First-principles data

[PBE] B2NSb (space group R3m): cell volume per atom = 12.3 Å^3/atom
[rev-vdW-DF2] AlB3N4 (space group Pmm2): cell volume per atom = 10.4 Å^3/atom
[PBEsol] SnVS4, sheet: net magnetic moment μ = 0.12 μB per atom
[PBEsol] intermetallic MnFeCo2 (space group P2/m): cell length a = 2.429 Å, cell parameter along the b axis = 3.949 Å, cell parameter along the c axis = 4.614 Å, ρ = 8.688 g cm⁻³, average nearest-neighbor distance ⟨dNN⟩ = 2.409 Å, cell angle beta (conventional cell) = 99.15 deg